Calculated properties

Within PBEsol, the (11$\bar{2}$0) hexagonal BiPd surface [P6$_3$/mmc] (6.4 Å film) is found to have a specific surface energy of 0.90 J m⁻².

An isolated sheet of rhombohedral stannous telluride [R$\bar{3}$m] (2 layers) was studied in rev-vdW-DF2, where its cleavage energy E$_{cl}$ equals 0.28 J m⁻².

Within r2SCAN+D3(BJ)-ATM, anhydrite (anhydrous calcium sulfate) [Cmcm] is found to have a calculated electronic band gap of 6.98 eV.

Within MACE-MPA-0 (machine-learned potential), the neutral Ga$_\text{Se}$ defect in a sheet of ordered GaSe$_{0.5}$S$_{0.5}$ (32-atom cell, from the pure elements) is found to have an E$_{form}$ of 2.55 eV.